DFT results

r²SCAN gives Zr diffusion along the [1-100] symmetric tilt boundary with a (11-21) boundary plane in hcp Ru (remark: this method missed its lab check) a migration barrier of the pair of substitutional Zr and a vacancy on Ru sites (along [1-100]) of 1.97 eV and a migration barrier of the pair of substitutional Zr and a vacancy on Ru sites (along [11-2-6]) of 1.99 eV.